Computed values

| Compound | Symmetry | System | Theory | Calculated band gap E<sub>g</sub> [eV] |
|---|---|---|---|---|
| Ca3GeO5 | P-43m | on the lattice of Sr3GeO5 | DD-PBE0 | 4.79 |
| In<sub>2</sub>CH<sub>2</sub> | P-3m1, trigonal | - | r2SCAN0 | 2.73 |